First-principles data

At the GGA-PBEsol level, a (100)-oriented surface of Sr₂Cu₂CoO₂Se₂ (I4/mmm, tetragonal) (7.8-Å-thick slab) shows a net magnetization of 0.3 μ_B/atom. According to r2SCAN+rVV10, Zr3NbCo8 (R3m) has a ΔEf of -0.1 eV/atom. At the r²SCAN level, dimagnesium tricarbide (Mg₂C₃) (C2/m, monoclinic) shows a computed largest eigenvalue gap in the neighborhood of the Fermi level of 1.858 eV and a computed energy separation between the highest filled and lowest empty states of 1.858 eV. According to HSE12s, a (100)-oriented surface of NbPt₆Ni₂ (C2/m, monoclinic) (5.5-Å-thick slab) has an electronic density of states near the Fermi level (within about 0.2 eV) of 0.553 states/eV per atom.